NaAuSn (Pnma) was studied in DFT (r2SCAN), where its bulk modulus equals 51 GPa.
SrIrGe₃ (I4mm) was studied in DFT (r2SCAN), where its bulk modulus equals 95 GPa.